{"compound": "Zn2GaAl2", "space_group": "P-3m1", "method": "HSE06", "remark": "without LO-TO splitting", "highest Γ-point phonon frequency [cm-1]": 242}
{"compound": "CaYIr4", "space_group": "F-43m", "system": "under biaxial strain of +3% in the (001) plane, other dimensions fixed", "method": "r2SCAN", "remark": "without LO-TO splitting", "highest Γ-point phonon frequency [cm-1]": 213}